First-principles data

Compound & System & Method & Remark & d(O–O) in the adsorbate [angstrom] \\
\hline
O$_2$ adsorbed on the (10$\bar{1}$5) face of ruthenium already covered with 1.8 cyclopentadienyl ligands per square nanometer & surface cell area 1.69 nm² & rev-vdW-DF2 & the program warned about an electronic state; an adsorbed state may be short-lived; only a state on top of the layer, and a chemisorbed one may have been missed; it may split as it lands & 1.24 \\